Computed values

HISS+SOC run on Sn2GeTeSe3 (Cm) (remark: doubtful: it relaxed to a cell whose proportions differ from the given one's by over 8%) finished: energy of mixing from Sn2GeTe4 and Sn2GeSe4 in the C2/m structure = -0.668 meV/atom